According to DFT-PBE, the niobium rhodium silicide NbRhSi [Pnma] has a density of 8.35 g/cm^3, a decomposition energy (negative if stable) of -166 meV/atom, an energy of cohesion of 6.64 eV per atom and a total density of states (TDOS) at EF of 0.22 per eV per atom.
According to HSE06, on the structure from r2SCAN+rVV10, NaScS2 [R-3m] has a high-frequency dielectric constant (HSE06) of 5.15.
At the DFT-r2SCAN level, the lithium beryllium oxide Li₂BeO₂ [P3₂21] shows an average volume per atom of 8 Å³ per atom.
According to DFT-r2SCAN, CeRu2Al2 [P-3m1] has a magnetic moment per atom of 0.0 μB/atom.